Computed values

O vacancy with added 2 H near the interface of SiO2 on the polar faces of 4H-SiC, d = 2.6 Å into a-SiO2 from interface 1, 4H-SiC(0001) Si face / a-SiO2 by hybrid DFT (HSE06) (remark: one site in one model; includes a wider rearrangement of the stack; its rebonding leaves an atom further out short of a bond; this method missed its lab check) -> +2/0 trap level above the valence band edge of 4H-SiC 0.99 eV